LuInO3 (R-3) by SevenNet-0 (machine-learned potential) -> formation energy -2.6 eV/atom
BaTiO3 (P63/mmc) by rSCAN (remark: doubtful: it includes the strain energy of another functional's geometry) -> formation energy -3.2 eV/atom; vs measured: BaTiO3 (P4mm): formation enthalpy = -1647 kJ/mol (298 K)
Ag$_{2}$PbGeO$_{4}$ (Ama2, no. 40) by MACE-MPA-0 (machine-learned potential) -> formation energy -1.0 eV/atom
Zr$_{3}$NbN$_{4}$ (Pm-3m, no. 221) by GGA-PBE (remark: doubtful: it includes the strain energy of another functional's geometry) -> formation energy -1.6 eV/atom
ordered Sn$_{0.2}$Ge$_{0.7}$Si$_{0.1}$ (R3m, no. 160) by GGA-PBEsol (remark: doubtful: it includes the strain energy of another functional's geometry) -> formation energy 0.1 eV/atom
ordered Al$_{0.5}$In$_{0.5}$N (R-3m, no. 166) by GGA-PBEsol (remark: doubtful: it includes the strain energy of another functional's geometry) -> formation energy -0.5 eV/atom
YAg$_{4}$In (F-43m, no. 216) by DFT-LDA -> formation energy -0.3 eV/atom
Cs2AuCuO4 (Amm2) by GGA-PBEsol -> formation energy -0.9 eV/atom
ZnNb$_{2}$Se$_{6}$ (P4$_{2}$/mnm, no. 136) by SevenNet-0 (machine-learned potential) -> formation energy -0.5 eV/atom
LaSc2FeO6 (R3) by GGA-PBE -> formation energy -2.9 eV/atom
AsTaF$_{8}$ (Cmmm, no. 65) by PBE+D3(BJ) -> formation energy -2.5 eV/atom
K$_{2}$Sr$_{8}$Si$_{3}$S$_{5}$ (Fmm2, no. 42) by GGA-PBE -> formation energy -1.0 eV/atom
SnZnO$_{2}$ (P4mm, no. 99) by r2SCAN+D3(BJ) -> formation energy -1.3 eV/atom
CaHfAu2Sn4 (P4/mmm) by rSCAN (remark: doubtful: it includes the strain energy of another functional's geometry) -> formation energy -0.3 eV/atom
ordered SrHf$_{0.5}$Zr$_{0.5}$O$_{3}$ (Pmma, no. 51) by MACE-MPA-0 (machine-learned potential) -> formation energy -3.5 eV/atom
Cu$_{2}$Co$_{3}$Ni$_{3}$ (P4mm, no. 99) by GGA-PBE -> formation energy 0.1 eV/atom
Eu2Pd4Bi5 (P21/m) by PBE+U -> formation energy -0.5 eV/atom
CeRhHg$_{2}$In$_{3}$ (P-4m2, no. 115) by GGA-PBEsol -> formation energy -0.3 eV/atom
silver aluminum ditelluride (R-3m, no. 166) by PET-MAD-S 1.6 (machine-learned potential) -> formation energy -0.3 eV/atom
CTe3O (Cm) by MACE-MPA-0 (machine-learned potential) (remark: doubtful: it includes the strain energy of another functional's geometry) -> formation energy 0.4 eV/atom
MoVS$_{4}$ (P-6m2, no. 187) by r²SCAN (remark: doubtful: it includes the strain energy of another functional's geometry) -> formation energy -1.0 eV/atom
Ti3Hf (P63/mmc) by GGA-PBEsol -> formation energy 0.0 eV/atom
LiNbO3-type zinc metatitanate (R3c, no. 161) by GGA-PBEsol -> formation energy -2.5 eV/atom; vs measured: ZnTiO3 (R-3): formation enthalpy = -309.1 kcal/mol (298 K)
SrSnBi$_{2}$ (I4/mmm, no. 139) by r²SCAN -> formation energy -0.4 eV/atom
ordered Sc$_{0.5}$Ga$_{0.5}$N (Fd-3m, no. 227) by PET-OMAD-S (machine-learned potential) -> formation energy -1.1 eV/atom
PbZnS2 (P3m1) by PET-MAD-S 1.6 (machine-learned potential) (remark: doubtful: it relaxed to a cell whose proportions differ from the given one's by over 8%) -> formation energy -0.7 eV/atom
Li$_{2}$FBr (Pmmn, no. 59) by PET-MAD-S 1.6 (machine-learned potential) -> formation energy -2.3 eV/atom
pyrite-type palladium diselenide, started as pyrite by r2SCAN+rVV10 -> formation energy -0.3 eV/atom
Ti$_{2}$CS$_{2}$ (I4/mmm, no. 139) by PET-MAD-S 1.6 (machine-learned potential) (remark: doubtful: it includes the strain energy of another functional's geometry) -> formation energy -0.9 eV/atom
ordered Ge$_{0.875}$Sn$_{0.125}$ (R3, no. 146) by SevenNet-l3i5 (machine-learned potential) -> formation energy 0.1 eV/atom
A-site-ordered perovskite BaLaCo$_{2}$O$_{6}$ (P4/mmm, no. 123) by AM05 (remark: doubtful: it includes the strain energy of another functional's geometry) -> formation energy -2.0 eV/atom
Cu2In2HfSnO8 (Imm2) by WC (remark: doubtful: it includes the strain energy of another functional's geometry) -> formation energy -1.5 eV/atom